formula	space group	method	remark	formation energy per atom [eV atom⁻¹]	observed
IrNiSi	P4/nmm	DFT-LDA	doubtful: it includes the strain energy of another functional's geometry	-0.53	-
ZrTi$_4$Mn	C2/m	DFT (r2SCAN)	-	-0.01	-
CaZn$_7$O$_8$	P3m1	MACE-MPA-0 (machine-learned potential)	-	-1.73	-
Fe$_2$Ni$_3$	C2/m	optB86b-vdW	doubtful: it includes the strain energy of another functional's geometry	-0.03	-
Mg6Si3Ge	Amm2	TM	-	-0.12	-
Hf$_4$N	Cmmm	optB86b-vdW	doubtful: it includes the strain energy of another functional's geometry	-0.81	-
α-La$_2$W$_2$O$_9$	-	DFT (PBEsol)	-	-2.85	formation enthalpy = -2.955 eV/atom
BaNi$_2$Si	Pmmn	MACE-MPA-0 (machine-learned potential)	-	-0.44	-
Ca$_3$Ag$_2$Zn	Cmmm	DFT-LDA	doubtful: it includes the strain energy of another functional's geometry	-0.28	-
BiGaO$_3$	Pmc2$_1$	DFT (r2SCAN)	-	-1.66	-
Ta₂NbWRu₂	Cmmm	hybrid DFT (HSE06)	doubtful: it includes the strain energy of another functional's geometry	-0.42	-
Sc$_2$ZrNiCu$_2$AlGa$_2$	Amm2	hybrid DFT (HSE06)	-	-0.57	-